Task: estimate the HSE06 result for CaRuRhAs2 (I-4m2).
Answer: lowest zone-center optical phonon frequency (negative if imaginary) 124.6 cm-1

Q: What does r2SCAN give for InGa3Al4P8 (R3m)?
A: The lowest zone-center optical phonon frequency (negative if imaginary) is 39.86 cm-1, the ⟨ε∞⟩ is 8.336 and the polarization-averaged long-wavelength refractive index is 2.887.

Task: estimate the HSE06 result for Li2CdF6 (Fm-3m).
Answer: lowest zone-center optical phonon frequency (negative if imaginary) -238.2 cm-1

Q: What does PBEsol give for TiPtRhZn (I-4m2)?
A: The lowest zone-center optical phonon frequency (negative if imaginary) is 131.2 cm-1, the phonon-limited basal-plane resistivity at 300 K is 30.62 μΩ cm, the phonon resistivity ρph parallel to c at T = 300 K is 4.410 μΩ cm, the electron-phonon coupling parameter is 0.207 and the mean free path of electrons at 300 K is 12.74 nm.

Q: What does LDA give for hcp Al (P63/mmc) (-0.8% [0001] uniaxial strain)?
A: The lowest zone-center optical phonon frequency (negative if imaginary) is 150.3 cm-1.

Q: What does PET-MAD-S 1.6 (machine-learned potential) give for In4P3Bi (Amm2)?
A: The lowest zone-center optical phonon frequency (negative if imaginary) is 30.79 cm-1.

Q: What does PBEsol give for vacancy-ordered double perovskite Cs2SnBr6 (Fm-3m)?
A: The lowest zone-center optical phonon frequency (negative if imaginary) is 30.67 cm-1.

Task: estimate the PET-OMat-S (machine-learned potential) result for La2Fe2O3S2 (I4/mmm).
Answer: lowest zone-center optical phonon frequency (negative if imaginary) 59.68 cm-1

Task: estimate the LDA result for Bi2SSeTe (P21/m).
Answer: lowest zone-center optical phonon frequency (negative if imaginary) 42.52 cm-1

Q: What does MACE-MPA-0 (machine-learned potential) give for Hf2CrN3 (Immm) (+0.75% biaxial strain parallel to (001))?
A: The lowest zone-center optical phonon frequency (negative if imaginary) is 102.3 cm-1.

Q: What does rev-vdW-DF2 give for CaLi2S2 (P-3m1)?
A: The lowest zone-center optical phonon frequency (negative if imaginary) is 172.0 cm-1.

Q: What does HSE06 give for Sc3PtIn2 (P4/mmm)?
A: The lowest zone-center optical phonon frequency (negative if imaginary) is 50.14 cm-1.